Task: estimate the DFT-HSE06 result for Mo_W defect in a free-standing 2H-WTe$_{2}$ monolayer.
Answer: stable charge state at midgap Fermi level 0.00 e and sole thermodynamically stable charge 0.00 e

Task: estimate the r²SCAN+rVV10 result for the reaction GeH2* → Ge* + H2(g) (elimination from an adsorbed fragment; the group's H leaves with one of its own H atoms) bridging neighbouring atoms of two dimers in one row (Ge and Ge) on otherwise bare Ge(001)-(2×1) (in-plane supercell area 2.56 nm²) (remark: not checked against measurements; includes a rearrangement after desorption; other bonds change too; the surface rearranged as it relaxed).
Answer: energy cost of desorbing the gaseous product from the surface -0.69 eV

Q: What does scalar-relativistic r²SCAN give for an isolated pair of neutral V and Ba atoms (lowest electronic state found, classical scattering by the repulsive part of the potential, by centre-of-mass energy) (remark: not checked against measurements)?
A: The elastic momentum-transfer cross section Q$_{m}$ at 100 eV is 4.58 Å², the elastic momentum-transfer cross section Q$_{m}$ at 300 eV is 2.83 Å², the elastic momentum-transfer cross section Q$_{m}$ at 1000 eV is 1.48 Å² and the elastic momentum-transfer cross section Q$_{m}$ at 3000 eV is 0.774 Å².

Task: estimate the ωB97M-V//ωB97X-D3(BJ) result for the gas-phase dissociation triaz → (CH3)2CHNN + NiPr (parent molecule: the neutral radical of the 1,3-diisopropyltriazenido ligand) (remark: not checked against measurements).
Answer: 0 K bond dissociation energy 1.68 eV

Q: What does transition-state theory on rev-vdW-DF2//r²SCAN+rVV10 give for the reaction MoO2Cl2 → MoOCl2* + O* at a full inhibitor layer of butanal (bound by butanal → C4H7O* + ½ H2; 5.9 per nm²), less one molecule per cell, on clean (110) facet of Mo (1.54 nm² supercell, gas pressure 10 Pa) (remark: not checked against measurements; a higher saddle may lie on the way; the inhibitors move aside, over an unknown barrier; with estimated vibrations)?
A: The decadic logarithm of the reverse reaction rate constant, k in s⁻¹, at 400 °C is 7.1 and the log10 γ (γ = reaction probability per collision) at 400 °C is 0.0.

Task: estimate the r²SCAN+rVV10 result for a coherent epitaxial Ru film on Mo(110) (1 ML thick).
Answer: work function (WF) 4.49 eV, minimum first-layer–substrate Mo distance 2.58 Å, Bader partial charge per atom in the first layer -0.35 e, size of the outermost atomic layer's Hirshfeld spin moment, per atom 0.00 Bohr magnetons and ε$_{d}$ − E$_{F}$ (top layer) -1.27 eV

Task: estimate the HSE06 ΔSCF result for a Ga atom (bonded to 3 O at 1.86 to 1.89 Å and 1 N at 1.88 Å; bonded to the added N; 0.4 Å into the amorphous Al2O3 from the interface) at an O vacancy with added NH (charge 0; at the interface) in a stack of amorphous Al2O3 on amorphous InGaZn4O7 (remark: atoms' shifts narrowly missed their lab check; one small model of the interface; includes a wider rearrangement of the stack; atoms move off their sites).
Answer: Ga 2p core-level shift (CLS) referenced to the same atom in the defect-free cell -0.81 eV

Q: What does CCSD(T)//ωB97X-D3(BJ) give for the dipolar dissociation (DD) channel e⁻ + InH$_{2}$F → F⁻ + [InH$_{2}$]⁺ + e⁻ (gas phase) (remark: not checked against measurements)?
A: The thermodynamic threshold energy at 0 K is 8.46 eV.

Task: estimate the DFT-PBEsol result for β1-Ni$_{3}$Si (r2SCAN-relaxed structure).
Answer: ρ₀λ figure of merit in the constant-mean-free-path approximation 26.4 ×10⁻¹⁶ Ω m²

Task: estimate the r²SCAN+rVV10 result for an unsupported ZnO(110) film (NaCl structure, Fm-3m, 12 cation layers) (pristine surface) (remark: not checked against measurements).
Answer: average bond length d$_{avg}$ of surface O coordinated to 4 metal atoms 2.08 Å and Bader partial charge averaged over surface oxygen atoms bridging 4 cations -1.23 e

Task: estimate the rev-vdW-DF2 result for (2,4-dimethylpentadienyl)(ethylcyclopentadienyl)ruthenium adsorbed on Ru(0001), with a quarter layer of O in hcp hollows (2×2) (undissociated, 0.99 molecules/nm²).
Answer: min. d(C–Ru), adsorbate C to surface Ru 2.34 Å

Q: What does PBE0-D3(BJ) give for gaseous SiF(CH3)3?
A: The carbon-hydrogen bond length is 1.09 Å, the silicon-carbon bond length is 1.86 Å and the silicon-fluorine bond length is 1.61 Å.